{"formula": "Ca(OH)Cl", "sg": "P63mc", "xc": "DFT (r2SCAN)", "mean Bader charge on calcium atoms [e]": 1.62, "mean Bader charge on oxygen atoms [e]": -1.37, "mean Bader charge on hydrogen atoms [e]": 0.57, "mean Bader charge on chlorine atoms [e]": -0.82}
{"formula": "Ti₃Pr₂BaO₁₀", "sg": "Cmcm", "xc": "DFT (r2SCAN)", "mean Bader charge on barium atoms [e]": 1.63, "mean Bader charge on praseodymium atoms [e]": 2.24, "mean Bader charge on titanium atoms [e]": 2.31, "mean Bader charge on oxygen atoms [e]": -1.31}